Calculated properties

Within GGA-PBEsol, F diffusion along the Σ13 symmetric tilt grain boundary of bcc Mo with boundary plane (510) and tilt axis [001] (remark: the same calculation in r2SCAN missed its lab check) is found to have a segregation energy from its most stable site in bulk Mo (negative if bound) of -2.82 eV.